Task: estimate the transition-state theory on optB88-vdW//r2SCAN+rVV10 (no better than guessing on published processes) result for the initial uptake of (cyclopentadienyl)tris(dimethylamido)hafnium after the inhibitor butanoic acid (100 Pa; a full layer wherever it stays) on clean (0001) surface of ruthenium in comparison with amorphous HfO₂ bearing 6.7 OH per square nanometer (precursor pressure at the surface 10 Pa) (remark: r2SCAN+rVV10 missed its lab check on sticking probabilities; first steps on ideal surfaces, not a film's selectivity; one patch of a glass that a learned potential made; this approach missed its lab check on selectivity; uptake on HfO2 may be too low; uptake on Ru(0001) is rough).
Answer: log10 of the Ru(0001)/HfO₂ uptake rate ratio at 150 °C -21.7